Calculations on an O atom (bonded to 3 Ga at 1.87 to 1.93 Å) in melt-quenched amorphous InGaZnO4 (quench rate 3 K/ps) (defect-free, melt-quenched sample 8) with HSE06 on r²SCAN geometries (remark: such values missed their lab check; a learned potential made the glass) yield a ¹⁷O NMR quadrupolar coupling parameter C_Q of 4.90 MHz.